Calculated properties

SiMe3(NMe2) adsorbed on fluorinated monoclinic ZrO2(001), with 7.5 bridging F per nm², coverage 0.93 × 10¹⁴ cm⁻², molecular state by rev-vdW-DF2//r²SCAN+rVV10 (remark: not checked against measurements) → adsorption energy (negative if bound) -1.01 eV
bare Cu(110), C atom (in C6H5CoO; bonded to H, 2 C and Co; one of 3 alike) of the adsorbed product of the step CoCp(CO)2 → Co(C5H5)(CO)* + CO*, coverage 0.93 per nm² by r²SCAN ΔSCF on r²SCAN+rVV10 geometries (remark: its lab check passed, but had no case like this; the product may have lower forms) → core-level C 1s binding energy (from the Fermi level, calibrated to one measured line) 284.59 eV
Mg and Zr co-doped wurtzite AlN (16.7% and 16.7% of cation sites, respectively), (0001) film under -1% biaxial strain, one quasirandom Al32Mg8Zr8N48 supercell, lowest of the unconstrained polarization-reversal paths found, 48 f.u. reversed by HSE06 on r²SCAN+rVV10 geometries (remark: not checked against measurements) → switching barrier 62.6 meV per formula unit
α-cristobalite SiO2(101) with 4.9 single silanols per nm², after adding 2.5 HCl per nm², one impact of a neutral 25 eV Ar atom, incident along the normal, aimed at a point 0.1 Å from the highest Si atom, on a line that passes 1.16 Å from H 0.5 Å above the top and 0.81 Å from O 0.1 Å below the top, slab at 0 K, depths below the host's highest atom, negative above it by r²SCAN molecular dynamics (remark: the total energy wasn't well conserved; one trajectory, not a mean) → gain in potential energy (at 34.6 fs) 4.07 eV, gain in potential energy (at 44.6 fs) 8.38 eV, gain in potential energy (at 97.8 fs) 13.65 eV, gain in potential energy (at 158 fs) 9.96 eV, gain in potential energy (at 242.2 fs) 7.89 eV, gain in potential energy (at 305.1 fs) 5.21 eV
the gas-phase reaction Hf(CH3O)(MeCp)2(CH3) + SiH3NHSiH3 → Hf(N(SiH3)2)(CH3O)(MeCp)2 + CH4, second reactant: a molecular model of an imide bridge; surface modeled: silicon nitride by ωB97X-D3(BJ) → zero-point contribution to the activation enthalpy (from separated reactants, singlet path) 2.0 kJ/mol
amorphous Ga-Zn oxide (Ga:Zn = 2:1), Ga atom (bonded to 4 O; 3.52 Å from the defect) at an O vacancy holding two H (charge 0; as two H on metals; the missing O was bonded to 3 Ga; nearest metals Ga at 1.8 Å, Ga at 2.1 Å, Ga at 2.2 Å, Zn at 3.4 Å and Ga at 3.5 Å) by r²SCAN (remark: such values missed their lab check; a learned potential made the glass) → quadrupole coupling C_Q of ⁷¹Ga 29.5 MHz, field-gradient asymmetry η 0.38
gaseous AlMe2(NMe2), name: (dimethylamido)dimethylaluminium by G0W0@ωB97X-D3(BJ)//ωB97X-D3(BJ) → binding energy of occupied level 1 (counted from the highest, with levels of like energy grouped) 8.5 eV
gas-phase reaction HfCpCl3 + SiH3NHSiH3 → Hf(N(SiH3)2)Cl3 + CpH, second reactant: a molecular model of an imide bridge; surface modeled: silicon nitride by transition-state theory with Eckart tunneling on r²SCAN-D4//ωB97X-D3(BJ) (remark: not checked against measurements; another of the model's groups binds in the highest saddle, which may lie too low) → log10 of the rate constant in cm³ molecule⁻¹ s⁻¹ (200 °C, high-pressure limit) -27.7
shorted capacitor of monoclinic (P21/c) Hf0.5Zr0.5O2 (001) between RuAl(110) electrodes, 8 cation planes thick, ordered alloy, clamped to the polar phase's lattice, twofold axis a along the polar phase's long axis, CsCl-type RuAl strained to fit the film, abrupt single-domain model, at the wider of its two interfaces by r²SCAN+rVV10 (remark: not checked against measurements) → areal density of contacts from the film's Zr to the electrode's Ru 6.3 per nm², shortest length of contacts from the film's Zr to the electrode's Ru 3.03 Å, mean length of contacts from the film's Zr to the electrode's Ru 3.22 Å, areal density of contacts from the film's Zr to the electrode's Al 3.8 per nm², shortest length of contacts from the film's Zr to the electrode's Al 3.22 Å, mean length of contacts from the film's Zr to the electrode's Al 3.26 Å
antipolar orthorhombic (Pbca) ZrO2 with uncompensated vacancies on 1.56% of the O sites, clamped to the polar phase's (001) plane at -2% biaxial strain, in its own lowest orientation, Zr32O63 cell by PBEsol (remark: not checked against measurements) → computed band gap (counting any defect levels) 1.25 eV
a-Al2O3 with F (reconstructed), recoil ejection of O from the surface, O atom 2.28 Å below the topmost atom, with 2 O-Al bonds to the surface, recoil along the outward surface normal, 1.11 nm² cell, 0 K by HSE06 on r²SCAN geometries (remark: not checked against measurements; a learned potential made the glass) → frozen-atom removal energy (to take neutral O far away with every atom frozen) 8.83 eV
isolated Zr adatom on the bare TiC(100) surface by RPBE (remark: the same calculation in r2SCAN+rVV10 missed its lab check on metal adatoms) → adsorption energy from the free atom (negative if bound) -4.239 eV
the reaction HCOOH* → CHOH* + O* on Mo(110) precovered with 2.7 CH2CHCH2 per nm², 1.12 nm² cell by harmonic transition-state theory on RPBE//rev-vdW-DF2 (remark: an adsorbed state may be short-lived) → log10 of the backward rate constant in s⁻¹ (300 °C, per site at unit coverages) -2.2
amorphous phase of In-Ga-Zn-O with 4:1:1 cation stoichiometry, O atom (bonded to 3 In; 2.83 Å from the defect) at an O vacancy (charge 0; the missing O was bonded to 2 In and 1 Ga; nearest metals In at 1.3 Å, In at 1.9 Å, Ga at 2.6 Å, Zn at 3.1 Å and In at 3.9 Å) by r²SCAN (remark: not checked against measurements; a learned potential made the glass; with the core hole its sign may differ) → initial-state O 1s binding-energy shift (relative to its element's mean in the defect-free film) -0.18 eV, initial-state O 1s binding-energy shift (relative to the same atom without the defect) -0.16 eV
monoclinic HfO2 (P21/c), Y on Hf's site next to interstitial H, charge +1, spin 1/2, about C1 symmetry, nucleus: O with 3 Hf at 2.04 to 2.16 Å, 2.71 Å from the atom with the most spin by r²SCAN on HSE06 geometries → quadrupole coupling eQVzz/h of ¹⁷O -1.62 MHz, net spin on the atom (in its Voronoi cell) 0.099 electrons
bare, distorted (100) surface of cubic TaN, C atom (bonded to 2 H and 2 C; 2.7 Å above the adsorbate-free surface's top heavy atom) of intact adsorbed Ru(EtCp)2, adsorbed at a surface density of 0.65 × 10¹⁴ per cm² by RPBE ΔSCF on r²SCAN+rVV10 geometries (remark: its lab check passed, but had no case like this; the thin slab distorts; the surface is metastable, as it has a lower form; a lower magnetic state wasn't used; partly dissociated, with a bond stretched by over 18%; the slab is probably too thin, so it may be 0.4 eV off; a bond of the surface opens) → core-level C 1s binding energy (from the Fermi level, calibrated to one measured line) 285.56 eV
initially clean NiAl(110) after adsorption of 8.7 O atoms per nm², surface unit cell of 0.92 nm² by r²SCAN+rVV10 (remark: a rebuilt layer, which a real surface needn't reach) → mean Bader charge (added O bonded to 3 Al, with at least one of those over 0.6 Å above it) -1.77 e, mean O-Al bond length (added O bonded to 3 Al, with at least one of those over 0.6 Å above it) 1.822 Å
the aqueous cleavage of the Si-Si bond of Si(SiH3)F2-SiH3 (a cluster model of silicon) by OH⁻, 6 further explicit waters, etchant at 1 mol/L, associative path by PBE0-D3(BJ)/SMD//B3LYP-D4 (remark: this method missed its lab check; the vibrations don't confirm a saddle) → Gibbs energy of the second transition state relative to the separated reactants (Si-Si breaks, 25 °C) -9.3 kJ/mol
HfZrO4 (Pc), F_O-Sc_Hf complex, polar orthorhombic phase, alternating Hf/Zr (001) layers, charge state -2, O site coordinated by 2 Zr (2.04–2.16 Å) and 1 Hf (2.13 Å) by r²SCAN → Bader charge of O (one atom 2.1 Å from the defect's centre) -1.34 e, Bader charge of O (one atom 2.2 Å from the defect's centre) -1.34 e, Bader charge of O (mean over 2 atoms 2.3 Å from the defect's centre) -1.33 e, Bader charge of Zr (one atom 2.8 Å from the defect's centre) 2.65 e, Bader charge of O (one atom 2.8 Å from the defect's centre) -1.33 e, Bader charge of O (one atom 3.0 Å from the defect's centre) -1.35 e
bare Al(111), Si atom (bonded to 2 H and 2 I, and to Al of the surface) of intact adsorbed SiH2I2, coverage 0.91 per nm² by r²SCAN ΔSCF on r²SCAN+rVV10 geometries (remark: its lab check passed, but had no case like this) → core-level Si 2p3/2 binding energy (from the Fermi level, calibrated to one measured line) 99.97 eV
non-crystalline In-Ga oxide of metal composition In:Ga = 1:1, O atom (bonded to 3 Ga; 2.64 Å from the defect) at an O vacancy holding one H (charge +1; as H on metal; the missing O was bonded to 1 In and 2 Ga; nearest metals Ga at 1.6 Å, In at 2.1 Å, Ga at 2.1 Å, In at 3.5 Å and Ga at 3.7 Å) by LAK on r²SCAN geometries (remark: such values missed their lab check; a learned potential made the glass; the sign means little, as η is near 1) → quadrupole coupling C_Q of ¹⁷O -4.69 MHz
reaction 3 Cu(P(CH3)3)Cp(g) + 4 Al(CH3)3(g) → Cu3Al(s) + 3 AlCp(g) + 3 P(CH3)3(g) + 12 CH3(g) by ωB97M-V with measured sublimation enthalpies and rev-vdW-DF2's formation energy of the solid (remark: this method missed its lab check) → reaction enthalpy at 298 K 21.42 eV
substitutional chlorine impurity (Cl_O) in amorphous In-Ga-Zn-O of composition In:Ga:Zn = 3:2:1, in place of an O atom that was bonded to two Ga (1.88, 1.89 Å) and two In (2.25, 2.29 Å) by HSE06 (relaxed in HSE06) (remark: a learned potential made the glass; not checked against measurements; one site in one model; includes a lasting rearrangement of the glass) → reaction energy of filling the O vacancy (negative if favourable) (from ½Cl2, charge 0 when empty and +1 when filled, Fermi level at the conduction band minimum) -1.57 eV, reaction energy of filling the O vacancy (negative if favourable) (from ½Cl2, charge +2 when empty and +1 when filled, Fermi level at the conduction band minimum) -2.04 eV
amorphous In-Ga oxide (In:Ga = 1:2), In atom (neighbours O at 2.14, 2.14, 2.15, 2.21 and 2.29 Å; nearest metal Ga at 3.20 Å; 3.0 Å from the defect) at an O vacancy holding one H (charge 0; as H on metal; the missing O was bonded to 1 In and 2 Ga; nearest metals Ga at 1.7 Å, In at 2.1 Å, Ga at 2.4 Å, In at 3.0 Å and Ga at 3.6 Å) by r²SCAN (remark: not checked against measurements; a learned potential made the glass; it may ionize in a larger cell; this method's Ga and In couplings were 30 to 70% too small in two measured radicals; the isotropic part lacks core polarization; this form is never the stable one in HSE06) → isotropic ¹¹⁵In hyperfine coupling 713 MHz, principal ¹¹⁵In hyperfine value (smallest in size) 694 MHz, principal ¹¹⁵In hyperfine value (middle in size) 696 MHz, principal ¹¹⁵In hyperfine value (largest in size) 748 MHz
cubic Y2O3 (Ia-3), N on O's site next to a vacancy of Y, charge -1, spin 1/2, on the Y site with 6 O at a mean 2.28 Å, about C1 symmetry, nucleus: O with 1 N at 1.38 Å and 2 Y at 2.37 to 2.44 Å, 1.38 Å from the atom with the most spin by PBEsol on HSE06 geometries (remark: this charge is never the stable one) → isotropic ¹⁷O hyperfine coupling a -10.9 MHz, axial ¹⁷O hyperfine coupling b (A∥ = a + 2b) -38.5 MHz, quadrupole coupling eQVzz/h of ¹⁷O -10.6 MHz, net spin on the atom (in its Voronoi cell) 0.231 electrons
missing Si atom close to the HfO2/Si(001) heterointerface, 0.3 Å into the Si from interface 2, the lower (001) face of Si against HfO2, at a site bonded to 2 O + 2 Si by TASK (remark: one site in one model; includes a wider rearrangement of the stack; not converged with the cell's size; the same calculation in HSE06 missed its lab check) → effective correlation energy U (charge -1) -0.01 eV, effective correlation energy U (charge -2) 0.49 eV
a-InGaZnO4 at a low density of 5.24 g/cm³, H atom (neighbours Zn at 1.57 Å (which has 2 O), In at 2.08 Å (4 O); nearest O at 2.75 and 2.81 Å) at an O vacancy with one H 3.8 Å away (charge 0; as H on metal; the missing O was bonded to 1 In and 2 Zn; the metals nearest to the vacant site are Zn at 1.8 Å, In at 1.9 Å, Zn at 2.1 Å, Zn at 2.5 Å and Zn at 3.2 Å) by HSE06 on r²SCAN geometries (remark: not checked against measurements; a learned potential made the glass; this form is never the stable one in HSE06) → isotropic ¹H hyperfine coupling 3.9 MHz, principal ¹H hyperfine value (smallest in size) 3.0 MHz, principal ¹H hyperfine value (middle in size) 3.4 MHz, principal ¹H hyperfine value (largest in size) 5.2 MHz
diamond-cubic Ge (Fd-3m), Al_Ge-S_Ge complex, spin-polarized, total moment 1 μB at charge state 0 and 0 μB at charge state -1 by r²SCAN (remark: it has rearranged away from the named sites; one charge would lose its carrier to a band; depends on the cell's size; this method missed its lab check) → transition level above valence band (0/-1) 0.49 eV, transition level below conduction band (0/-1) -0.05 eV
diamond(100)-(2×1), with one H on each dimer atom, after replacing 1.0 H per nm² by Br, reaction H(surface) + 1/2 Br2(g) → Br(surface) + 1/2 H2(g), surface unit cell of 1.01 nm² by HSE06//r²SCAN+rVV10 (remark: r2SCAN+rVV10 missed its lab check on metals) → mean reaction energy (from zero up to this coverage) 0.30 eV
non-crystalline Ga-Zn oxide of metal composition Ga:Zn = 1:1, O atom (neighbours Ga at 1.80 Å (which has 4 O), Ga at 1.87 Å (5 O), Ga at 1.88 Å (5 O)), pristine structure from quench run 2, 1 eV line broadening, absolute energy scale set by the measured peak of ZnO by r²SCAN with half a core hole (remark: such values missed their lab check; a learned potential made the glass) → onset of the O K-edge absorption (where the cross-section reaches 0.25 Mb) 533.10 eV, centroid of the O K-edge absorption (over 528 to 548 eV) 539.96 eV, peak energy of the O K-edge absorption (1st of 3 peaks) 534.9 eV, peak energy of the O K-edge absorption (2nd of 3 peaks) 539.4 eV, peak energy of the O K-edge absorption (3rd of 3 peaks) 542.2 eV
β-Si3N4(0001) with 6.0 OH and 6.0 NH per nm², band of the antisymmetric C-H stretch of CH3 bonded to N (the higher in wavenumber of 2 such; 3 modes per cell) at the reacting site after the step O-H* + Hf(NMe2)4 → O-Hf(NMe2)3* + HNMe2, 1.5 nm² cell by PBEsol (remark: the product may have lower forms) → mean length of the stretching bonds 1.103 Å
α-Ga2O3 (R-3c) with Ta on 3.12% of the Ga sites (1.3×10²¹ cm⁻³), periodic array of neutral dopants, at the undoped r2SCAN lattice, site symmetry 1 by r²SCAN (remark: not checked against measurements; another form is close in energy, and other methods may prefer it) → mean nearest-neighbor distance of Ta 2.044 Å, shortest nearest-neighbor distance of Ta 1.919 Å, longest nearest-neighbor distance of Ta 2.118 Å, displacement of Ta from the lattice site 0.05 Å, magnetic moment per dopant 1.01 μB, mean nearest-neighbor distance of the replaced atom in the undoped host 1.999 Å